film of La₄Sb₃ on CdS(101̄0) / r2SCAN with HSE06 band edges (remark: this method failed its lab check) / Schottky barrier height for electrons -0.23 eV / Schottky barrier height for holes 2.40 eV